DFT results

Calculations on an O-vacancy complex (OC–VC) in C (carbon) in Fd$\bar{3}$m (charge -1, spin 3/2, about Cs symmetry, nucleus: C with 4 C at 1.54 to 1.55 Å, 6.1 Å from the atom with the most spin, mean of 2 alike) with PBEsol on HSE06 geometries (remark: the ground state is unsure) yield an isotropic ¹³C hyperfine coupling constant of 10.0 MHz, a ¹³C anisotropic hyperfine parameter b (A∥ = a + 2b) of 1.33 MHz and a local spin population from Voronoi analysis of 0.031 electrons.

With DD-PBE0 on HSE06 geometries, we obtain for N on C's site next to interstitial H in 4H-SiC in P63mc (4H polytype, charge +1, spin 1/2, on the quasi-cubic site of C, about Cs symmetry, nucleus: C with 4 Si at 1.89 to 1.90 Å and 1 H at 2.06 Å, 2.06 Å from the atom with the most spin, mean of 2 alike) (remark: this charge is never the stable one) an isotropic ¹³C hyperfine coupling constant of 23.7 MHz, a ¹³C anisotropic hyperfine parameter b (A∥ = a + 2b) of 6.14 MHz and a local spin population from Voronoi analysis of 0.057 electrons.